Simulation summary

Q: What does scalar-relativistic r²SCAN give for an isolated pair of neutral Be and Cs atoms (lowest electronic state found, classical scattering by the repulsive part of the potential, by centre-of-mass energy) (remark: not checked against measurements)?
A: The transport cross section at 100 eV is 2.92 Å², the transport cross section at 300 eV is 1.49 Å², the transport cross section at 1000 eV is 0.645 Å² and the transport cross section at 3000 eV is 0.261 Å².

Q: What does r2SCAN meta-GGA give for Co migration by the vacancy mechanism in W2C in P-31m (on W's site, paired with a vacancy of W)?
A: The QTAIM charge of Co in the ground-state configuration is 0.34 e, the Co magnetic moment in the lowest-energy configuration is 0.92 μ_B, the relaxation volume Ω_rel of the lowest-energy state is -7.6 Å³ and the shortest Co-C distance in the lowest-energy state is 1.95 angstrom.

Q: What does B2GP-PLYP-D3(BJ)//ωB97X-D3(BJ) give for the gas-phase ion-pair formation e⁻ + NiF → Ni⁺ + F⁻ + e⁻ (remark: not checked against measurements)?
A: The thermochemical reaction threshold ΔE(0 K) is 8.62 eV.

Q: What does PBEsol (partly with r²SCAN force constants) + T-matrix give for a Zn interstitial defect (Zn_{i}) in AlAs (in the q = +2 charge state) (remark: not checked against measurements; the defect's scattering is probably a little low; a weak resonance can come from the cell's size)?
A: The ν_res for phonon scattering is 4.3 THz.

Task: estimate the r2SCAN meta-GGA result for Ni at the (10-12)[1-210] symmetric tilt grain boundary in hcp Ru (substituting for Ru, 2.92 solute atoms per nm²).
Answer: nearest-neighbor Ni-Ru distance (shortest) 2.49 angstrom, Ni solute Bader net charge -0.02 e and normal expansion relative to the clean grain boundary -0.10 angstrom

Q: What does ωB97X-D3(BJ) give for gaseous IrH(CO)3⁺ (doublet, cation of: tricarbonylhydridoiridium)?
A: The stockholder (Hirshfeld) charge on Ir is 0.34 e, the stockholder (Hirshfeld) charge on H is -0.01 e, the minimum Hirshfeld charge on a single CO ligand is 0.20 e, the most positive carbonyl ligand charge (Hirshfeld) is 0.23 e, the unpaired spin population on iridium from Hirshfeld analysis is 0.97 and the unpaired spin population on hydrogen from Hirshfeld analysis is 0.00.

Task: estimate the r²SCAN+rVV10//rev-vdW-DF2 result for AlHI2* → AlI2* + H* on the Al-terminated θ-CuAl2(001) surface (remark: the same calculation in rev-vdW-DF2 missed its lab check).
Answer: barrier height from the adsorbed reactant to the transition state 0.68 eV and E_TS − E(gas-phase reactant) -1.49 eV

Task: estimate the LAK result for an O vacancy in a stack of monoclinic HfO2(001) between TiN(111) electrodes (0.9 Å from the electrode's outer plane at interface 2, at a site bonded to 1 Hf + 3 Ti, 6.3×10¹³ per cm²) (remark: one site in one model; not checked against measurements).
Answer: formation energy with the electron reservoir at the electrode Fermi level and O2 molecules as the atomic reservoir 5.06 eV, E(O in the electrode on an inner N site, that N displaced towards or into the interface) − E(O at this site) 5.18 eV, scavenging energy for moving this site's O into an existing N vacancy in the electrode (negative = favourable) 0.35 eV and O transfer energy from this site to the nearer interface (negative = favourable) -0.50 eV

Q: What does DFT (PBEsol) give for the P21/c monoclinic phase of ZrO2 with Mg dopants at 3.12% of cation sites and charge-neutralizing O vacancies at 1.56% of sites (epitaxial constraint: polar phase (001), biaxial strain -2%, orientation of lowest energy for this phase, 1 SQS, Zr31MgO63) (remark: not checked against measurements)?
A: The shortest cell edge in the pseudocubic setting is 4.948 angstrom, the intermediate pseudo-cubic cell parameter is 5.143 angstrom and the longest pseudocubic lattice constant is 5.377 angstrom.

Task: estimate the ωB97M-V without VV10//ωB97X-D3(BJ) result for gaseous RuI2(CO)2 (name: dicarbonyldiiodoruthenium) (remark: not checked against measurements).
Answer: mean static electronic polarisability 22.0 Å³

Q: What does ωB97M-V/SMD//B3LYP-D4 give for Hf–O bond rupture upon HF2⁻ attack on the Hf-silicate model compound Hf(OH)3-OSi(OH)3 in aqueous media (3 extra explicit H2O, [etchant] = 1 M, incoming ligand coordinates to the metal first) (remark: this method missed its lab check; includes the metal's uptake of water; the metal may hold too few waters; forms with a further bridge, which can be much lower, were left out)?
A: The G_rel of intermediate 3 (bond intact, new non-H2O ligand on metal, zero at separated reactants, 25 °C) is -89.8 kJ/mol and the product-complex free energy at 25 °C, referenced to the free reactants is -99.9 kJ/mol.

Task: estimate the HSE06 on r²SCAN geometries result for an O atom (bonded to 1 In, 2 Ga and 1 Zn; 3.75 Å from the defect) at an O vacancy (charge 0; the missing O was bonded to 1 In, 1 Ga and 1 Zn; nearest metals In at 1.4 Å, Ga at 1.6 Å, Zn at 2.3 Å, Zn at 2.8 Å and Zn at 3.0 Å) in amorphous InGaZnO4 (remark: such values missed their lab check; a learned potential made the glass).
Answer: NQCC C_Q for ¹⁷O -3.44 MHz